HSE06 hybrid DFT gives a Si vacancy with added 4 H near the interface of Si4O5N2 on Si(001) (depth in Si = 1.0 Å, relative to interface 1) (remark: one site in one model; shallow levels aren't counted) a stable charge across the gap of Si of 0.00 e. DD-PBE0 predicts that hydrogen interstitial defect in a-In-Ti-O, In/Ti = 5/1 (model 2 (155 atoms/cell)) (remark: a learned potential made the glass; not checked against measurements) has a transition level below conduction band (+1/-1, between each charge's most stable site, counting only the hydride at -1) of -0.71 eV and a transition level below conduction band (+1/-1, between each charge's most stable site) of -0.19 eV. DFT (PBEsol) gives the band of the antisymmetric Si-C stretch of CH3 bonded to Si (mixed with the rock of CH3 bonded to Si; 2 modes per cell) at the reacting site before the step SiMe3* → SiMe2* + Me* (earlier: SiMe3(NMe2) dissociates at its bond to NMe2) on bare Al(111) surface (slab model with a cell area of 1.1 nm²) (remark: not checked against measurements) an infrared intensity (per cell, field normal to the surface) of 0.9 km/mol. rev-vdW-DF2 predicts that SiClI3* → SiClI2* + I* on the Mo/Si-terminated (110) surface of tetragonal MoSi2 (remark: not checked against measurements) has a reaction energy (each species adsorbed separately) of -0.80 eV. DD-PBE0 on HSE06 geometries gives a Pt-for-Ga substitution in hexagonal gallium nitride (charge +2, spin 1/2, about Cs symmetry, nucleus: N with 1 Pt at 1.96 Å and 3 Ga at 2.01 to 2.03 Å, 1.96 Å from the atom with the most spin) an isotropic ¹⁴N hyperfine coupling a of 1.82 MHz, an axial ¹⁴N hyperfine coupling b (A∥ = a + 2b) of 3.63 MHz, a quadrupole coupling eQVzz/h of ¹⁴N of 4.37 MHz and a net spin on the atom (in its Voronoi cell) of 0.063 electrons. r²SCAN-D4/SMD//B3LYP-D4 predicts that Si–Ge bond oxidation in Si(OH)3-GeH3 (SiGe model cluster) by aqueous ClO⁻ (concerted oxidation with 3 additional explicit waters, etchant concentration 1 mol L⁻¹) (remark: this method missed its lab check; only the oxidant's O transfer was searched, and its Cl transfer may be much faster; ωB97M-V's barriers for Ge and SiGe are far above those from measured etch rates) has a Gibbs energy barrier at 25 °C (largest rise from the reactants or any minimum reached first) of 33.8 kJ/mol and a log10 of the Eyring rate per bond in s⁻¹ (25 °C, 1 mol/L of etchant) of 6.9. r²SCAN+rVV10 gives one bromine atom on free-standing monolayer hexagonal BN with a B monovacancy whose 3 surrounding atoms are replaced by O (TS geometry for crossing the membrane) (remark: bonds of the sheet break open; within the noise) a harmonic wavenumber of the guest with the sheet held still (3rd highest mode, negative if imaginary) of -15 cm-1. RPBE + harmonic transition-state theory on rescaled r²SCAN geometries and vibrations gives a single O atom inserted into amorphous W64B20N16 (mean across supercells, quantum tunneling not included) (remark: not checked against measurements; a most stable site has a host atom moved to another place, and a lower one may have been missed; an unconverged hop may be higher; for H in metallic glasses such barriers are mostly above the measured ones; a learned potential made the glass; may be off by several orders of magnitude) a log10 of the diffusivity in m²/s (25 °C) of -41.7, a log10 of the diffusivity in m²/s (100 °C) of -34.7 and a log10 of the diffusivity in m²/s (400 °C) of -22.2. r2SCAN meta-GGA predicts that an O atom (bonded to 1 In and 2 Ga at 1.82 to 2.11 Å) in amorphous In-Ga oxide (In:Ga = 1:5) (defect-free, quenched sample 7) (remark: such values missed their lab check; a learned potential made the glass) has a quadrupole coupling C_Q of ¹⁷O of 6.06 MHz and a field-gradient asymmetry η of 0.19. HSE06 hybrid DFT gives interstitial H in h-boron nitride (total spin moment of 1 μB in the 0 charge state and 0 μB in the -1 charge state) (remark: one charge is never the lowest (negative U); such values missed their lab check) an emission width at 0 K (electron capture at charge 0) of 0.68 eV and an emission width at 0 K (hole capture at charge -1) of 0.52 eV. HSE06 on r²SCAN geometries gives an O atom (bonded to 2 Ga and 1 Zn; 3.75 Å from the defect) at an O vacancy holding one H (charge +1; as H on metal; the missing O was bonded to 4 Zn; nearest metals Zn at 2.0 Å, Zn at 2.0 Å, Zn at 2.9 Å, Zn at 2.9 Å and Zn at 3.3 Å) in amorphous In-Ga-Zn-O (In:Ga:Zn = 1:3:6) (remark: such values missed their lab check; a learned potential made the glass) a quadrupole coupling C_Q of ¹⁷O of 5.40 MHz. RPBE gives a N-for-S substitution next to a vacancy on the S sublattice in 2H-tungsten disulfide (2H polytype, at the measured lattice, charge -1, C1 symmetry, local vibrational mode: the highest of 4, mainly a stretch of W-N) a harmonic wavenumber of 597 cm-1. r²SCAN+rVV10 predicts that RuCp2 adsorbed on bare TiC(100) (coverage 0.82 per nm², intact) (remark: this method missed its lab check) has an adsorption energy (negative if bound) of -0.66 eV. r²SCAN+rVV10 gives a bilayer of BiTeI (I-Bi-Te from the bottom) on BiTeI (Te-Bi-I from the bottom) in AbC BcA stacking (stacking order: bottom → top, anions: uppercase) (remark: not checked against measurements) an energy relative to AbC AbC stacking of 2.90 meV per unit cell, an interlayer spacing between the facing atomic planes of 3.376 Å, an interlayer shear mode of rigid layers of 9.8 cm-1 and an interlayer breathing mode of rigid layers of 20.8 cm-1. r2SCAN meta-GGA gives an O atom (bonded to 3 In; 3.90 Å from the defect) at interstitial H (charge -1; as H on metal; nearest metals In at 1.8 Å, In at 2.1 Å, In at 3.1 Å, Ga at 3.3 Å and Ga at 3.3 Å) in amorphous In-Ga oxide (In:Ga = 1:1) (remark: not checked against measurements; a learned potential made the glass; usually not the lowest form at this charge; includes a lasting rearrangement of the glass; without the cell's charged background, about 0.2 eV higher per unit of positive charge; with the core hole its sign may differ) an initial-state O 1s binding-energy shift (relative to its element's mean in the defect-free film) of -0.50 eV and an initial-state O 1s binding-energy shift (relative to the same atom without the defect) of -0.11 eV. ωB97X-D3(BJ) predicts that the reactant complex of the gas-phase abstraction Cu(P(CH3)3)Cp + Cl → Cu(P(CH2)(CH3)2)Cp + HCl (doublet) has an entropy at 298 K and 1 bar relative to the separated reactants of -116.7 J/(mol K), a Cu-Cl distance (additional bond between the two reactants) of 2.23 Å, a Cu-Cl Mayer bond order (additional bond between the two reactants) of 0.79, a total Hirshfeld charge on the first reactant's atoms of 0.45 e and a net spin population on the first reactant's atoms of 0.89. PBEsol ΔSCF on r²SCAN+rVV10 geometries gives a surface Ge atom (bonded to 3 Ge, and to Ru of the adsorbate; 1.2 Å below the adsorbate-free surface's top heavy atom; one of 2 alike) beside reacted RuO4 (split into GeHO3Ru (with GeH from the slab, on Ge) and O (on Ge)) on Ge(100)-(2×1), with one H on each dimer atom (coverage 0.78 per nm²) (remark: its lab check passed, but had no case like this; a 3p hole stands in for the 3d one; other products may be lower) a core-level Ge 3d5/2 binding energy (from the vacuum level of the adsorbate-free surface, calibrated to one measured line) of 33.63 eV and a core-level Ge 3d5/2 binding-energy shift (relative to the substrate's own line) of -0.07 eV. HSE06 on r²SCAN geometries predicts that one extra Sc atom in carbon-doped silicon oxide (SiCOH) with a 1:3 methyl-to-Si ratio (E_F at midgap) (remark: not checked against measurements; the glass is a bond-switching model; a higher charge may be more stable) has a most stable charge state of 1 e. r2SCAN meta-GGA predicts that interstitial O at the coincidence interface of Pnma NiSi(010) with Ta-terminated WC-type TaN(0001) (area per solute 1.42 nm², supercell with 5:19 surface cells, rotation angle 7.4°, in-plane strains in TaN of 3.5% and -3%) (remark: not checked against measurements; an idealized interface, with no sites tried inside the TaN) has a segregation energy from its most stable form, which pushes one Ni off its site into an interstice, in bulk NiSi (negative if bound) (most stable site) of -3.15 eV. rev-vdW-DF2 predicts that SiClF2* → SiClF* + F* on Co/Si-terminated CoSi2(110) (remark: not checked against measurements) has a reaction energy (each species adsorbed separately) of 0.35 eV. r²SCAN-D4//ωB97X-D3(BJ) predicts that the product complex of the gas-phase reaction Si(CH3)3(NHSi(CH3)3) + Si(NH2)(OSiH3)3 → Si(CH3)3(NH2) + Si(CH3)3(NHSi(OSiH3)3) (singlet; second reactant: a molecular model of an amino group on oxide; surface modeled: silicon oxynitride) (remark: not checked against measurements) has an enthalpy at 298 K relative to the separated reactants of -39.6 kJ/mol. r²SCAN+rVV10 predicts that the reaction Sn(NMe2)4 → Sn(NMe2)3* + NMe2* (dissociative adsorption) on bare α-quartz SiO2(0001), closed by siloxane bridges (1.44 nm² simulation cell) (remark: not checked against measurements; another bond may react more easily; may be largely strain) has a reaction energy (from the separated reactants to the product) of 2.74 eV. HSE06 hybrid DFT predicts that F on O's site next to Hf on Al's site in theta-Al2O3 [C2/m] (charge -1, spin 1/2, on the O site with 3 Al at a mean 1.83 Å and the Al site with 6 O at a mean 1.93 Å, about C1 symmetry, nucleus: Al with 6 O at 1.85 to 1.98 Å, 3.15 Å from the atom with the most spin) has a quadrupole coupling eQVzz/h of ²⁷Al of -1.72 MHz, a field-gradient asymmetry η of 0.75, a net spin on the atom (in its Voronoi cell) of 0.005 electrons, a net s spin on the atom (in its PAW sphere) of 0.003 electrons, a net p spin on the atom (in its PAW sphere) of 0.002 electrons and a net d spin on the atom (in its PAW sphere) of 0.001 electrons. r2SCAN meta-GGA predicts that an O atom (bonded to 4 Zn; 3.18 Å from the defect) at an O vacancy holding two H (charge +2; as one H on metal and a hydroxyl; the missing O was bonded to 2 In and 2 Zn; nearest metals Zn at 1.9 Å, Zn at 1.9 Å, In at 2.6 Å, In at 2.9 Å and Zn at 3.3 Å) in amorphous In-Zn mixed oxide with a molar In-to-Zn ratio of 1:5 (remark: not checked against measurements; a learned potential made the glass; without the cell's charged background, about 0.2 eV higher per unit of positive charge; with the core hole its sign may differ) has an initial-state O 1s binding-energy shift (relative to its element's mean in the defect-free film) of -0.03 eV and an initial-state O 1s binding-energy shift (relative to the same atom without the defect) of -0.02 eV.